DFT results

Q: What does r2SCAN+rVV10 give for Zr$_2$BiN (#194)?
A: The crystal density is 9.32 g/cc, the energy relative to competing phases is 130 meV atom⁻¹, the crystal binding energy relative to isolated atoms is 5.94 eV/atom and the density of states at the Fermi level is 0.40 per eV per atom.

Task: estimate the GGA-PBE result for ThSnB (#194).
Answer: crystal density 9.65 g/cc, energy relative to competing phases 597 meV atom⁻¹, crystal binding energy relative to isolated atoms 5.22 eV/atom and density of states at the Fermi level 0.79 per eV per atom